Simulation summary

ordered PbSn₂Zn₀.₅Hg₀.₅Se₄ in No. 12 | DFT-r2SCAN (remark: doubtful: the cell and its end members may not have kept one structure) | energy of mixing ΔE_mix (reference states: PbSn₂HgSe₄ and PbSn₂ZnSe₄, both in space group P2/m): 2.341 meV atom⁻¹